With r²SCAN, we obtain for a (10-10) slab of Rh5 Y1 (#191) (terminated by Rh over 2 Rh and, on the other side, terminated by YRh over Rh) an average surface energy of 1.92 J/m2 and an average isotropic surface stress (positive = tensile) of 0.4 N/m.
Calculations on a (010) slab of Br3 Ca1 Rb1 (#62) (terminated by RbBr over Br and, on the other side, terminated by Br over Ca) with r2SCAN+rVV10 yield an average surface energy of 0.30 J/m2 and an average isotropic surface stress (positive = tensile) of 0.3 N/m.
Calculations on the (110) surface of Y2Ir3Si5 (Ibam) (ending in Si over 2 Ir and, on the other side, ending in Y over 2 Si) with r²SCAN yield an average surface energy of 1.85 J/m2 and an average isotropic surface stress (positive = tensile) of 1.4 N/m.
With r²SCAN, we obtain for a (010) slab of Ba9 Nb10 O30 (#2) (terminated by O over NbO2 and, on the other side, terminated by NbO2 over BaO, NbO2, BaO, NbO2, BaO, NbO2, BaO, NbO2, BaO, NbO2, BaO, NbO2 and BaO) an average surface energy of 1.35 J/m2 and an average isotropic surface stress (positive = tensile) of -0.5 N/m.
With r²SCAN, we obtain for the (001) surface of LaPd2SbP (P4/nmm) (ending in half a plane of La over Pd and, on the other side, ending in half a plane of La over Sb) an average surface energy of 1.32 J/m2 and an average isotropic surface stress (positive = tensile) of 0.3 N/m.
Calculations on a (0001) slab of δ2-MoN (terminated by N over Mo and, on the other side, terminated by Mo over N) with r²SCAN yield an average surface energy of 3.34 J/m2 and an average isotropic surface stress (positive = tensile) of -2.1 N/m.
With r²SCAN, we obtain for a (001) slab of Bi2 Cu1 S5 Sn1 (#36) (terminated by a half layer of S over CuSn and, on the other side, terminated by a half layer of S over S and Bi) an average surface energy of 0.27 J/m2 and an average isotropic surface stress (positive = tensile) of 0.0 N/m.
Calculations on the (10-11) surface of CdInSbS (R3m) (ending in half a plane of Cd over Sb and, on the other side, ending in half a plane of Cd over S) with r2SCAN+rVV10 yield an average surface energy of 0.68 J/m2 and an average isotropic surface stress (positive = tensile) of -0.3 N/m.
With r²SCAN, we obtain for a (10-10) slab of Ba3 Ca1 Ir2 O9 (#164) (terminated by a half layer of O over BaIr and, on the other side, terminated by a half layer of O over BaCaO) an average surface energy of 1.37 J/m2 and an average isotropic surface stress (positive = tensile) of -0.5 N/m.
With r²SCAN, we obtain for a (0001) slab of AlB2-type HfB2 (#191) (terminated by Hf over 2 B and, on the other side, terminated by 2 B over Hf) an average surface energy of 4.13 J/m2 and an average isotropic surface stress (positive = tensile) of 0.8 N/m.
Calculations on a (100) slab of Fe1 Pt2 Zn1 (#123) (terminated by FeZn over 2 Pt and, on the other side, terminated by 2 Pt over FeZn) with r²SCAN yield an average surface energy of 2.06 J/m2 and an average isotropic surface stress (positive = tensile) of 1.2 N/m.
Calculations on the (10-11) surface of CeCo3B2 (P6/mmm) (ending in Co over B and, on the other side, ending in B over CeCo2) with r²SCAN yield an average surface energy of 2.13 J/m2 and an average isotropic surface stress (positive = tensile) of 2.7 N/m.